Calculated properties

crystal, case, method, remark, Bader effective charge of hafnium in the ground state [e], "Hf Bader charge (core-hole state, incl. hole charge) [e]", range (max − min) of Hf 4f7/2 shifts over like atoms in the initial-state approximation [eV]
"OH-terminated m-HfO2(-111) (terminal OH: 2.3 nm⁻², bridging OH: 2.3 nm⁻²)", "surface Hf atom (bonded to 6 O and H; 1.9 Å below the adsorbate-free surface's top heavy atom; one of 2 alike) beside reacted B2H6 (rearranged), adsorbate coverage of 0.76 per nm²", r2SCAN on r2SCAN+rVV10 geometries, other products may be lower, 2.62, 2.75, 0.14